{"formula": "SrGa2 (strontium digallide)", "sg": "No. 191", "xc": "r²SCAN", "450 nm reflectance [%]": 36, "550 nm reflectance [%]": 45, "633 nm reflectance [%]": 54, "650 nm reflectance [%]": 54}
{"formula": "NbFeGa", "sg": "No. 74", "xc": "r²SCAN", "450 nm reflectance [%]": 52, "550 nm reflectance [%]": 53, "633 nm reflectance [%]": 55, "650 nm reflectance [%]": 56}
{"formula": "Ni7B3", "sg": "No. 186", "xc": "r²SCAN", "450 nm reflectance [%]": 46, "550 nm reflectance [%]": 52, "633 nm reflectance [%]": 56, "650 nm reflectance [%]": 56}
{"formula": "Sc2Ga2Al", "sg": "Fdd2", "xc": "r²SCAN", "450 nm reflectance [%]": 44, "550 nm reflectance [%]": 49, "633 nm reflectance [%]": 57, "650 nm reflectance [%]": 58}
{"formula": "WCo2Ni", "sg": "No. 123", "xc": "r²SCAN", "450 nm reflectance [%]": 66, "550 nm reflectance [%]": 65, "633 nm reflectance [%]": 66, "650 nm reflectance [%]": 66}
{"formula": "Y3SiS2", "sg": "No. 71", "xc": "r²SCAN", "450 nm reflectance [%]": 30, "550 nm reflectance [%]": 31, "633 nm reflectance [%]": 31, "650 nm reflectance [%]": 30}
{"formula": "SrCaZn", "sg": "No. 123", "xc": "r²SCAN", "450 nm reflectance [%]": 56, "550 nm reflectance [%]": 73, "633 nm reflectance [%]": 73, "650 nm reflectance [%]": 72}
{"formula": "La3IrPd2Sn3", "sg": "No. 189", "xc": "r²SCAN", "450 nm reflectance [%]": 49, "550 nm reflectance [%]": 48, "633 nm reflectance [%]": 52, "650 nm reflectance [%]": 52}
{"formula": "V6PtSi", "sg": "Pm-3", "xc": "r²SCAN", "450 nm reflectance [%]": 62, "550 nm reflectance [%]": 66, "633 nm reflectance [%]": 71, "650 nm reflectance [%]": 71}
{"formula": "CaCd2", "sg": "No. 194", "xc": "r²SCAN", "450 nm reflectance [%]": 68, "550 nm reflectance [%]": 74, "633 nm reflectance [%]": 68, "650 nm reflectance [%]": 69}
{"formula": "AgAl7", "sg": "Fmmm", "xc": "r²SCAN", "450 nm reflectance [%]": 85, "550 nm reflectance [%]": 84, "633 nm reflectance [%]": 82, "650 nm reflectance [%]": 81}
{"formula": "PdIn3", "sg": "No. 62", "xc": "r²SCAN", "450 nm reflectance [%]": 74, "550 nm reflectance [%]": 74, "633 nm reflectance [%]": 74, "650 nm reflectance [%]": 74}